Ni5AsTe2 (space group I4/mmm); PBEsol+DMFT; calculated bandgap energy 0.00 eV